DFT results

r2SCAN+rVV10 predicts that the reaction PH3(g) → PH2* + H* (dissociative adsorption; PH2 goes to the Ga atom and H to the P atom) at two bonded surface atoms (bare Ga and bare P) on clean GaAs(110) surface (cell cross-section 1.35 nm² parallel to the surface) (remark: this method missed its lab check on barriers) has an activation barrier from the adsorbed state of 1.20 eV, a relative energy of the transition state (zero = separated reactants) of 0.36 eV and an E_a,rev of 1.26 eV.
RPBE//r2SCAN+rVV10 gives the etch step (*O)3Si(CH3) + HF(g) + H2O(g) → (*O)3SiF + CH4(g) + H2O(g) (HF replacing CH3, with H2O as the proton's relay) on α-cristobalite SiO2(101) with 4.9 Si-CH3 per 100 Å² (computational cell spanning 1.63 nm² in the surface plane) (remark: r2SCAN+rVV10 missed its lab check on barriers) an energy barrier from the adsorbed reactants to the transition state of 2.42 eV, a transition state energy E_TS referenced to the free reactants of 2.05 eV and a backward activation energy E_a,b (adsorbed products as reference) of 3.58 eV.
rev-vdW-DF2//r2SCAN+rVV10 gives the reaction F* + SiMe3* → SiMe3F (ligand's removal by a reducing agent's fragment; following SiMe3F → SiMe3* + F*; the grafted Si is bonded to one Ir of the surface) on clean Ir(111) (cell cross-section 1.02 nm² parallel to the surface) (remark: not checked against measurements) an activation energy of 0.55 eV.
rev-vdW-DF2//r2SCAN+rVV10 gives the etch step (*N)SiF3 + HF(g) + HF(g) → *NH + HF(g) + SiF4(g) (HF breaking the last Si-N back bond, with a second HF as the proton's relay; once the site has reacted with 2 HF) on amorphous Si3N4 surface terminated with 4.3 NH2 and 4.3 NH per nm² (four-coordinate Si site, Si-F = 1.57/1.58/1.59 Å and Si-N = 1.68 Å in the initial state, 1.68 Å bond dissociates, 1.16 nm² periodic cell) (remark: r2SCAN+rVV10 missed its lab check on barriers; a barrierless path may exist; a higher saddle may lie on the way; a proton is already shared or passed in the adsorbed state; its edge-sharing tetrahedra may be unusually reactive; one patch of a glass that a learned potential made; one site of one small amorphous model; the reference surface relaxed to a lower form; the saddle covers only a later part of the step; the surface is metastable, as it has a lower form) an energy barrier from the adsorbed reactants to the transition state of 1.08 eV.
r2SCAN+rVV10 predicts that the reaction Si-H* + Sb(NMe2)3 → Si-Sb(NMe2)2* + HNMe2 (ligand exchange on a hydrogen-ended surface) on Si(100)-(2×1) with H-Si-Si-H surface dimers (cell cross-section 1.18 nm² parallel to the surface) (remark: not checked against measurements) has an activation barrier from the adsorbed state of 0.50 eV, a relative energy of the transition state (zero = separated reactants) of -0.11 eV and an energy barrier of the reverse surface reaction, from adsorbed products of 0.45 eV.
r2SCAN+rVV10 predicts that the reaction Ti(OiPr)4 → Ti(OiPr)3* + OiPr* (dissociative adsorption) on adsorbate-free (10-10) surface of wurtzite-type ZnO (cell cross-section 1.34 nm² parallel to the surface) (remark: this method missed its lab check on barriers; a lower path may exist; crowded by its periodic images) has an activation barrier from the adsorbed state of 0.90 eV, a relative energy of the transition state (zero = separated reactants) of -2.85 eV and an E_a,rev of 0.04 eV.
RPBE//r2SCAN+rVV10 predicts that the reaction O-InCl2* + H2O → O-InCl(OH)* + HCl (co-reactant's ligand exchange; following O-H* + InCl3 → O-InCl2* + HCl; the grafted In is bonded to one O and one OH of the surface) on hydroxylated rutile SnO2(110) with 4.7 on-top OH and 4.7 bridging OH per square nanometre (cell cross-section 1.29 nm² parallel to the surface) (remark: r2SCAN+rVV10 missed its lab check on barriers; sensitive to the slab's thickness) has an activation barrier from the adsorbed state of 1.11 eV, a relative energy of the transition state (zero = separated reactants) of 0.69 eV and an energy barrier of the reverse surface reaction, from adsorbed products of 0.08 eV.
HSE06-D3(BJ)//r2SCAN+rVV10 with a ωB97M-V cluster correction gives the etch step (*Ge)2(*GeH)Si(OH) + H2O(g) + H2O(g) → (*Ge)(*GeH)Si(OH)2 + *GeH + H2O(g) (H2O breaking the Si-Ge back bond, with a second H2O as the proton's relay) on Si0.5Ge0.5(100) fully covered by OH–Si–Ge–H dimers, with the adsorbates on alternating sides of the row (Si site, starting coordination 1 O (1.66 Å) + 3 Ge (2.39, 2.39, 2.46 Å), rupture of the 2.39 Å bond, lateral cell area 1.22 nm²) (remark: r2SCAN+rVV10 missed its lab check on barriers; one random arrangement of the alloy) an energy barrier from the adsorbed reactants to the transition state of 1.75 eV, a transition state energy E_TS referenced to the free reactants of 0.52 eV and a backward activation energy E_a,b (adsorbed products as reference) of 1.45 eV.